Calculated properties

1. In10N2As5PSb2 (#6): PET-OMAD-S (machine-learned potential) (remark: doubtful: the cell and its end members may not have kept one structure) ΔH_mix relative to In5NAs3Sb (R3m) and In5NP3Sb (R3m) 1.716 meV/atom